Calculated properties

TM run on trigonal Rb3ClBr2 (space group P-3m1) finished: directionally averaged hole effective mass (harmonic mean) = 1.806 m0
HSE12s+SOC run on rhombohedral AlIn3O6 (space group R3) finished: calculated band gap = 3.94 eV
HISS run on Y2Ga2Se (space group C2/m) finished: density of states within about 0.4 eV of the Fermi energy = 0.183 states/eV per atom
DFT-PBEsol run on orthorhombic Sn3MgO4 (space group Cmcm) finished: ΔEf = -1.40 eV/atom
r²SCAN+D3(BJ)+SOC run on trigonal ZrTiS2Se2 (space group P-3m1), 6 GPa finished: atomic volume = 19.9 Å³ per atom
DFT-r2SCAN run on cubic PdFe4Cr (space group F-43m) finished: density of states within about 0.2 eV of the Fermi energy = 0.679 states/eV per atom, near-EF spin polarization = -33.35 %, maximum atom-resolved spin moment = 3.461 μB
HSE12s run on Pt2CuGa (space group I4/mmm) finished: density of states within about 0.2 eV of the Fermi energy = 0.195 states/eV per atom, average Fermi velocity = 12.50 10⁵ m/s
AM05 run on Ba5In (space group P4/mmm), +2.4% biaxial strain in the (100) plane finished: calculated band gap = 0.00 eV
DFT-HSE06 run on monoclinic Sn3Ge (space group C2/m) finished: atomic volume = 32.0 Å³ per atom
DFT-r2SCAN run on cubic WNb3 (space group Fm-3m) finished: atomic volume = 17.3 Å³ per atom
MACE-MPA-0 (machine-learned potential) run on monoclinic LiTa2 (space group P21/m) finished: arithmetic mean of the Voigt and Reuss shear moduli = 30.74 GPa, VRH-averaged elastic modulus E = 78.70 GPa, Poisson's ratio (Hill) = 0.280, longitudinal wave velocity of the polycrystalline aggregate = 2.946 km s⁻¹, S-wave velocity of the polycrystalline material = 1.628 km s⁻¹, θD^el = 207.6 K
DFT-PBEsol run on rhombohedral Nb2N (space group R-3m), 8 GPa (remark: without LO-TO splitting) finished: highest-frequency Γ mode without LO–TO splitting = 582 cm^-1